formula  system  method  remark  uncorrected N incorporation energy at the stoichiometric interface, referenced to N$_2$ at 0 K [eV per N added]
wurtzite Al$_{0.67}$Sc$_{0.33}$N(0001) film sandwiched between two W(110) electrodes under short-circuit boundary conditions  8 cation planes thick, ordered alloy with zigzag chains of the rarer cation, bcc W strained to fit the film, abrupt single-domain model, with 2/3 N added for each outermost cation at its top interface, polarized away from the top interface  LDA on r2SCAN+rVV10 geometries  not checked against measurements; an electrode reconstructed; includes any change in the interface's reconstruction  -1.01
a shorted capacitor of polar (Pca21) ZrO2 (001) between Ti-ended TiN(111) electrodes  8 cation planes thick, rock-salt TiN strained to fit the film, abrupt single-domain model, polarization counted from cubic fluorite, with 1/2 N added for each outermost cation at its top interface, polarized away from the top interface  PBEsol with a finer k-mesh on r2SCAN+rVV10 geometries  not checked against measurements; includes any change in the interface's reconstruction  -3.43